According to harmonic transition-state theory on optB88-vdW//rev-vdW-DF2, the reaction ScCp2Cl* → ScCp2* + Cl* on Al/Sc-terminated Al3Sc(111) precovered with 2.5 (Cp) per nm² (2.03 nm² cell) (remark: the same calculation in rev-vdW-DF2 missed its lab check on clean surfaces' barriers; the surface itself rearranges; any barrier to entering the layer is left out; may be too fast, as any rise to the separated fragments isn't counted) has a log10(reaction probability per collision from the gas) at 300 °C, site blocking by the layer ignored of -2.0.
At the harmonic transition-state theory on r2SCAN+rVV10//rev-vdW-DF2 level, (CH₃)₃CNH₂* dissociation to CH₃C(CH₂)(CH₃)NH₂* and H* on the Rh(111) surface at a Cp precoverage of 1.9 nm⁻² (1.57 nm² cell) (remark: the same calculation in rev-vdW-DF2 missed its lab check on clean surfaces' barriers; any barrier to entering the layer is left out; the slab's lower magnetic state isn't used; may be too fast, as any rise to the separated fragments isn't counted) shows a log10(reaction probability per collision from the gas) at 300 °C, site blocking by the layer ignored of 0.0.
According to harmonic transition-state theory on RPBE//rev-vdW-DF2, iodine transfer from adsorbed SiI₂ to the Si-terminated (10-11) surface of hexagonal MoSi₂ to form adsorbed SiI has a log10 of the reaction probability per gas-surface collision at 300 °C of 0.0.
At the harmonic transition-state theory on RPBE//rev-vdW-DF2 level, NH₃(ads) → NH₂(ads) + H(ads) on Ru(10-15) with 1.2 nm⁻² of preadsorbed 2,3-dimethylbutadiene (1.69 nm² cell, dmbd: 2,3-dimethylbutadiene) (remark: any barrier to entering the layer is left out) shows a log10(reaction probability per collision from the gas) at 300 °C, site blocking by the layer ignored of -3.6.
At the harmonic transition-state theory on rev-vdW-DF2 level, Ta(CH₃)₃Cl₂(ads) → Ta(CH₃)₂Cl₂(ads) + CH₃(ads) on TaSi₂(10-12) (Si termination, Cl precoverage 7.9 nm⁻²) (1.53 nm² cell) (remark: this method missed its lab check on clean surfaces' barriers; the surface itself rearranges; counts from the reactant's rearranged layer; the top may be too high, as its layer is in a higher form than the reactant's; may include a further rebuilding of the surface; DFT didn't follow the whole path; may be too fast, as any rise to the separated fragments isn't counted) shows a log10(reaction probability per collision from the gas) at 300 °C, site blocking by the layer ignored of -10.9.
According to harmonic transition-state theory on r2SCAN+rVV10//rev-vdW-DF2, the RuF₅* → RuF₄* + F* reaction on CH₃-precovered (7.2 CH₃/nm²) RuSi(110) of CsCl type with Ru/Si termination (0.97 nm² cell) (remark: the same calculation in rev-vdW-DF2 missed its lab check on clean surfaces' barriers; the saddle has no imaginary mode on a rigid slab; the surface itself rearranges; the layer rearranges into a higher form than its reference, and a lower one may exist; the saddle is mainly another motion than the bond's breaking; may be too fast, as any rise to the separated fragments isn't counted) has a log10(reaction probability per collision from the gas) at 300 °C, site blocking by the layer ignored of 0.0.
According to harmonic transition-state theory on RPBE//rev-vdW-DF2, the reaction Mo((CH3)3CN)2(N(CH3)2)2* → Mo((CH3)3CN)2(CH3NCH2)(N(CH3)2)* + H* on Mo(321) precovered with 7.8 O per nm² (1.67 nm² cell) (remark: the layer rearranges into a higher form than its reference, and a lower one may exist; may be too fast, as any rise to the separated fragments isn't counted) has a log10(reaction probability per collision from the gas) at 300 °C, site blocking by the layer ignored of -31.6.
According to harmonic transition-state theory on RPBE//rev-vdW-DF2, the reaction SiCl4* → SiCl3* + Cl* on Ni-terminated δ-Ni2Si(100) (axes b < a < c) precovered with 2.9 CH2CHCH2 per nm² (1.05 nm² cell) (remark: the layer rearranges into a higher form than its reference, and a lower one may exist; may be too fast, as any rise to the separated fragments isn't counted) has a log10(reaction probability per collision from the gas) at 300 °C, site blocking by the layer ignored of -23.3.